(010)-oriented Co₂Ge₃ surface (C2/c, no. 15), 4.9 Å film by DFT-PBEsol -> mean density of states in a window of roughly ±0.2 eV centred on EF 0.550 states/eV per atom
TaNbC2 (I41/amd), (101) surface, 11.9 Å film by OFR2 -> mean density of states in a window of roughly ±0.2 eV centred on EF 0.321 states/eV per atom
W₄B₃ (C2/m, no. 12) by DFT-r2SCAN -> mean density of states in a window of roughly ±0.2 eV centred on EF 0.429 states/eV per atom
(112̄0)-oriented ScCu₄P₂ surface (R3̄m, no. 166), 9.8 Å film by DFT-HSE06 -> mean density of states in a window of roughly ±0.2 eV centred on EF 0.215 states/eV per atom
(100)-oriented BaZrIr surface (P4/nmm, no. 129), 9.3 Å film by DFT-HSE06 -> mean density of states in a window of roughly ±0.2 eV centred on EF 0.821 states/eV per atom
(100)-oriented Mg₃Rh₂Zn₄ surface (C2/m, no. 12), 16.6 Å film by HSE12s -> mean density of states in a window of roughly ±0.2 eV centred on EF 0.272 states/eV per atom
(101̄0)-oriented TiNi₂Si₆ surface (P3̄m1, no. 164), 9.6 Å film by DFT-PBEsol -> mean density of states in a window of roughly ±0.2 eV centred on EF 0.407 states/eV per atom
(001)-oriented NiAl₁₂ surface (Im3̄, no. 204), 11.2 Å film by r²SCAN+rVV10 (remark: doubtful) -> mean density of states in a window of roughly ±0.2 eV centred on EF 0.374 states/eV per atom
Ti3Rh2Pt2 (C2/m), (001) surface, 12.6 Å film by DFT-PBEsol -> mean density of states in a window of roughly ±0.2 eV centred on EF 0.834 states/eV per atom
TaNb₈ (I4/mmm, no. 139) by DFT-HSE06 -> mean density of states in a window of roughly ±0.2 eV centred on EF 1.201 states/eV per atom
NiS2 (Pnnm), (100) surface, 4.5 Å film by DFT-r2SCAN -> mean density of states in a window of roughly ±0.2 eV centred on EF 0.755 states/eV per atom
(001)-oriented TiTa₂Ge₆ surface (C222, no. 21), 13.5 Å film by DFT-HSE06 -> mean density of states in a window of roughly ±0.2 eV centred on EF 0.529 states/eV per atom
Y5Ru4Ni (P4/mmm), (110) surface, 7.1 Å film by DFT-PBEsol -> mean density of states in a window of roughly ±0.2 eV centred on EF 1.168 states/eV per atom
(110)-oriented Y₃Ru₂Ni surface (P4/mmm, no. 123), 9.5 Å film by DFT-PBEsol -> mean density of states in a window of roughly ±0.2 eV centred on EF 0.868 states/eV per atom
Ti2Ta (P6/mmm) by HSEsol -> mean density of states in a window of roughly ±0.2 eV centred on EF 0.911 states/eV per atom, average Fermi velocity 3.733 10⁵ m/s
(0001)-oriented Mg₄IrCu₂ surface (R3̄m, no. 166), 14.1 Å film by DFT-r2SCAN -> mean density of states in a window of roughly ±0.2 eV centred on EF 0.538 states/eV per atom
(111)-oriented elemental selenium surface (Pm3̄m, no. 221), 6.4 Å film by r²SCAN+D3(BJ)-ATM -> mean density of states in a window of roughly ±0.2 eV centred on EF 0.656 states/eV per atom
(100)-oriented YAu₂Ga₂ surface (I4/mmm, no. 139), 7.9 Å film by DFT (LDA) -> mean density of states in a window of roughly ±0.2 eV centred on EF 0.603 states/eV per atom
Pt₂B, thin film exposing the (101̄1) face, about 10 Å thick, with Au for the outermost Pt by WC -> mean density of states in a window of roughly ±0.2 eV centred on EF 0.291 states/eV per atom
(010)-oriented Ca₃Ga₂Ge₂ surface (Immm, no. 71), 11.1 Å film by HSEsol -> mean density of states in a window of roughly ±0.2 eV centred on EF 0.310 states/eV per atom
(110)-oriented Sc₃HfCu₂ surface (P4/mmm, no. 123), 6.8 Å film by DFT-PBEsol -> mean density of states in a window of roughly ±0.2 eV centred on EF 1.377 states/eV per atom
(110)-oriented Mn₂FeAs surface (F4̄3m, no. 216), 4.0 Å film by DFT-PBEsol -> mean density of states in a window of roughly ±0.2 eV centred on EF 0.907 states/eV per atom, degree of spin polarisation around EF -20.06 %, largest local magnetic moment (spin contribution) 3.728 Bohr magnetons
(100)-oriented PrCu₂Sn₂ surface (P4/nmm, no. 129), 4.4 Å film by DFT-PBEsol -> mean density of states in a window of roughly ±0.2 eV centred on EF 1.854 states/eV per atom, degree of spin polarisation around EF 70.84 %, largest local magnetic moment (spin contribution) 2.194 Bohr magnetons
(110)-oriented CaYPt₂ surface (Fm3̄m, no. 225), 7.3 Å film by optB88-vdW -> mean density of states in a window of roughly ±0.2 eV centred on EF 0.503 states/eV per atom